Calculated properties

Q: What does ωB97M-V//ωB97X-D3(BJ) give for the exchange reaction TaCl₅(g) + GeH₄(g) → TaHCl₄(g) + GeH₃Cl(g) (remark: not checked against measurements)?
A: The ΔH‡(298 K) relative to separated reactants on the singlet surface is 86.7 kJ mol⁻¹.

Task: estimate the ωB97M-V//ωB97X-D3(BJ) result for the gas-phase protolysis Ru(Me-amd)2(CO)2 + (CH3)2NNH2 → Ru(CH3N(CH3)NH)(Me-amd)(CO)2 + HMe-amd (HMe-amd: N,N'-dimethylacetamidine, Me-amd: N,N'-dimethylacetamidinate) (remark: this method missed its lab check on activation energies; the saddle lies below the separated products).
Answer: ΔH‡(298 K) relative to separated reactants on the singlet surface -33.1 kJ mol⁻¹

Q: What does PW6B95-D3(BJ)//ωB97X-D3(BJ) give for VCl₄ + CH₃OH → V(CH₃O)Cl₃ + HCl (gas-phase protonolysis) (remark: the same calculation in ωB97M-V missed its lab check on activation energies)?
A: The Δ‡H at 298 K (doublet PES, referenced to separated reactants) is 17.2 kJ mol⁻¹.

Q: What does PW6B95-D3(BJ)//ωB97X-D3(BJ) (ωB97X-V for some structures) give for the exchange reaction WHBr₄(g) + SiH₄(g) → WH₂Br₃(g) + SiH₃Br(g) (remark: not checked against measurements; strong spin-orbit coupling is left out)?
A: The Δ‡H at 298 K (doublet PES, referenced to separated reactants) is 39.5 kJ mol⁻¹.

Q: What does ωB97M-V//ωB97X-D3(BJ) give for the gas-phase ligand exchange Al(CH3)2Cl + BBr3 → Al(CH3)BrCl + BBr2CH3 (remark: not checked against measurements)?
A: The ΔH‡(298 K) relative to separated reactants on the singlet surface is 9.7 kJ mol⁻¹.

Task: estimate the CCSD(T)//ωB97X-D3(BJ) result for the gas-phase oxidative addition of HBr to PtCl₂(CO)₂ to form PtHBrCl₂(CO)₂ (remark: the same calculation in ωB97M-V missed its lab check on activation energies; its basis overbinds saddles with such heavy atoms, so the barrier is probably too low).
Answer: ΔH‡(298 K) relative to separated reactants on the singlet surface 162.5 kJ mol⁻¹

Task: estimate the r²SCAN-D4//ωB97X-D3(BJ) result for the abstraction reaction SiCl(CH₃)₃ + CF₃ → SiCl(CH₂)(CH₃)₂ + CHF₃ in the gas phase (remark: the same calculation in ωB97M-V missed its lab check on activation energies).
Answer: Δ‡H at 298 K (doublet PES, referenced to separated reactants) 22.5 kJ mol⁻¹

Q: What does PW6B95-D3(BJ)//ωB97X-D3(BJ) give for the gas-phase silylation Ni(Me-amd)2 + Si2H6 → Ni(Me-amd)(SiH3) + SiH3N(C(CH3)(NCH3))(CH3) (Me-amd: N,N'-dimethylacetamidinate) (remark: not checked against measurements; the saddle lies below the separated products; a far lower saddle may exist)?
A: The transition-state enthalpy relative to the separated reactants at 298 K for the triplet pathway is 44.4 kJ mol⁻¹.

Q: What does PBE0-D3(BJ)//ωB97X-D3(BJ) give for the gas-phase abstraction Co(Me-amd)2 + CH3 → Co(CH3NC(CH2)NCH3)(Me-amd) + CH4 (Me-amd: N,N'-dimethylacetamidinate) (remark: the same calculation in ωB97M-V missed its lab check on activation energies)?
A: The activation enthalpy at 298 K (from separated reactants, quintet path) is 28.3 kJ/mol.

Q: What does PBE0-D3(BJ)//ωB97X-D3(BJ) give for the gas-phase ligand substitution of Sn(CH₃)₄ with SiH₃N(CH₃)₂, giving Sn(N(CH₃)₂)(CH₃)₃ and releasing SiH₃CH₃ (remark: not checked against measurements)?
A: The ΔH‡(298 K) relative to separated reactants on the singlet surface is 158.2 kJ mol⁻¹.

Q: What does PBE0-D3(BJ)//ωB97X-D3(BJ) give for Nb(OH)Cl₄ + H₂O → Nb(OH)₂Cl₃ + HCl (gas-phase protonolysis) (remark: the same calculation in ωB97M-V missed its lab check on activation energies)?
A: The ΔH‡(298 K) relative to separated reactants on the singlet surface is 2.5 kJ mol⁻¹.

Task: estimate the PBE0-D3(BJ)//ωB97X-D3(BJ) result for the gas-phase protolysis Pt(CH3)2(cod) + (CH3)2NNH2 → Pt(CH3N(CH3)NH)(CH3)(cod) + CH4 (cod: 1,5-cyclooctadiene) (remark: the same calculation in ωB97M-V missed its lab check on activation energies).
Answer: ΔH‡(298 K) relative to separated reactants on the singlet surface 125.1 kJ mol⁻¹

Task: estimate the PW6B95-D3(BJ)//ωB97X-D3(BJ) result for the gas-phase reaction MoCp2 + B(OH)(OSiH3)2 → MoH(OB(OSiH3)2)Cp2 (second reactant: a molecular model of boron's hydroxyl; surface modeled: silica) (remark: not checked against measurements).
Answer: transition-state enthalpy relative to the separated reactants at 298 K for the triplet pathway 89.2 kJ mol⁻¹

Task: estimate the PBE0-D3(BJ)//ωB97X-D3(BJ) result for the gas-phase ligand exchange Ti(N(CH3)2)4 + Al(CH3)2Cl → Ti(N(CH3)2)3Cl + Al(N(CH3)2)(CH3)2 (remark: not checked against measurements; the saddle lies below the separated products; a lower saddle may exist).
Answer: ΔH‡(298 K) relative to separated reactants on the singlet surface -75.5 kJ mol⁻¹

Task: estimate the r²SCAN-D4//ωB97X-D3(BJ) result for the gas-phase reaction Hf(MeCp)2(CH3)2 + SiF(OH)(OSiH3)2 → Hf(OSiF(OSiH3)2)(MeCp)2(CH3) + CH4 (second reactant: a molecular model of a silanol beside a fluoride; surface modeled: silica) (remark: not checked against measurements).
Answer: ΔH‡(298 K) relative to separated reactants on the singlet surface -1.5 kJ mol⁻¹

Q: What does r²SCAN-D4//ωB97X-D3(BJ) give for the exchange reaction Si(CH₃)(OCH₃)₃(g) + Al(CH₃)₃(g) → Si(CH₃)₂(OCH₃)₂(g) + Al(CH₃O)(CH₃)₂(g) (remark: not checked against measurements)?
A: The ΔH‡(298 K) relative to separated reactants on the singlet surface is 20.1 kJ mol⁻¹.

Task: estimate the r²SCAN-D4//ωB97X-D3(BJ) result for the gas-phase ligand exchange Hf(N(CH3)2)3Cp + SiH2Cl2 → Hf(N(CH3)2)2CpCl + SiH2ClN(CH3)2 (remark: not checked against measurements).
Answer: ΔH‡(298 K) relative to separated reactants on the singlet surface 6.3 kJ mol⁻¹

Q: What does r²SCAN-D4//ωB97X-D3(BJ) give for the gas-phase abstraction SiH(N(CH3)2)3 + H → SiH(N(CH2)(CH3))(N(CH3)2)2 + H2 (remark: the same calculation in ωB97M-V missed its lab check on activation energies)?
A: The Δ‡H at 298 K (doublet PES, referenced to separated reactants) is -21.0 kJ mol⁻¹.

Q: What does PBE0-D3(BJ)//ωB97X-D3(BJ) give for the gas-phase reaction Rh(hfac)(CO)₂ + HI → RhI(CO)₂ + Hhfac (Hhfac: hexafluoroacetylacetone (enol), hfac: hexafluoroacetylacetonate) (remark: the same calculation in ωB97M-V missed its lab check on activation energies)?
A: The ΔH‡(298 K) relative to separated reactants on the singlet surface is 57.1 kJ mol⁻¹.

Q: What does PBE0-D3(BJ)//ωB97X-D3(BJ) give for SiF₂I₂ + HI → SiFI₃ + HF (gas-phase protonolysis) (remark: the same calculation in ωB97M-V missed its lab check on activation energies)?
A: The ΔH‡(298 K) relative to separated reactants on the singlet surface is 154.0 kJ mol⁻¹.

Task: estimate the r²SCAN-D4//ωB97X-D3(BJ) result for the protolytic ligand substitution of HfCl₄(g) with (CH₃)₂NNH₂(g) that produces Hf(CH₃N(CH₃)NH)Cl₃(g) and releases HCl(g) (remark: the same calculation in ωB97M-V missed its lab check on activation energies; the saddle lies below the separated products).
Answer: ΔH‡(298 K) relative to separated reactants on the singlet surface 9.1 kJ mol⁻¹

Q: What does ωB97M-V//ωB97X-D3(BJ) give for the gas-phase oxidative addition WCp2 + Cl2 → WCp2Cl2 (remark: this method missed its lab check on activation energies; strong spin-orbit coupling is left out)?
A: The transition-state enthalpy relative to the separated reactants at 298 K for the triplet pathway is -9.9 kJ mol⁻¹.

Task: estimate the r²SCAN-D4//ωB97X-D3(BJ) result for InH₂Cl + H₂ → InH₃ + HCl (gas-phase protonolysis) (remark: the same calculation in ωB97M-V missed its lab check on activation energies; the saddle lies below the separated products).
Answer: ΔH‡(298 K) relative to separated reactants on the singlet surface 104.5 kJ mol⁻¹

Task: estimate the PW6B95-D3(BJ)//ωB97X-D3(BJ) result for the abstraction reaction Nb(CH₃)₃Cl₂ + CH₃ → Nb(CH₃)₃Cl + CH₃Cl in the gas phase (remark: the same calculation in ωB97M-V missed its lab check on activation energies).
Answer: Δ‡H at 298 K (doublet PES, referenced to separated reactants) 47.5 kJ mol⁻¹